Simulation summary

Compound	Symmetry	Case	Functional	Density of states within about 0.4 eV of the Fermi energy [states/eV per atom]
Ga<sub>2</sub>LaPdRh	I-4m2	Li substituting for Pd (LiPd), 1 in 5	HSE06	0.502